Calculated properties

monoclinic ZrO2 (P21/c), Al on Zr's site next to Ga on Zr's site, charge -1, spin 1/2, about C1 symmetry, nucleus: Zr with 7 O at 2.03 to 2.29 Å, 2.23 Å from the atom with the most spin
functional: DFT-HSE06
remark: this charge is never the stable one; the isotropic part is numerically unsure by about 3 MHz; the isotropic part lacks core polarization
isotropic ⁹¹Zr hyperfine coupling a: 7.63 MHz